clean Al(111), recoil ejection of Al from the surface, kick 25° from the outward normal at a random open azimuth to the Al atom, which has 9 Al-Al bonds to the surface and is outermost, 0.83 nm² cell at 0 K, one trajectory after a recoil of 5.38 eV | r²SCAN molecular dynamics | mag. moment on the Al (atomic spheres, 10.12 fs): 0.00 Bohr magnetons | mag. moment on the Al (atomic spheres, 19.36 fs): 0.00 Bohr magnetons | mag. moment on the Al (atomic spheres, 29.1 fs): 0.00 Bohr magnetons | mag. moment on the Al (atomic spheres, 39.37 fs): 0.00 Bohr magnetons | mag. moment on the Al (atomic spheres, 50.34 fs): 0.00 Bohr magnetons | mag. moment on the Al (atomic spheres, 62.27 fs): 0.00 Bohr magnetons
bare α-Al2O3(1-102), recoil ejection of Al from the surface, kick along the outward normal to the Al atom, which has 5 Al-O bonds to the surface and lies 0.41 Å below the highest atom, 1.22 nm² cell at 0 K, one trajectory after a recoil of 19.8 eV | r²SCAN molecular dynamics | mag. moment on the Al (atomic spheres, 4.59 fs): 0.00 Bohr magnetons | mag. moment on the Al (atomic spheres, 9.53 fs): 0.00 Bohr magnetons | mag. moment on the Al (atomic spheres, 14.11 fs): 0.23 Bohr magnetons | mag. moment on the Al (atomic spheres, 20.33 fs): 0.22 Bohr magnetons | mag. moment on the Al (atomic spheres, 27.47 fs): 0.00 Bohr magnetons | mag. moment on the Al (atomic spheres, 33.87 fs): 0.00 Bohr magnetons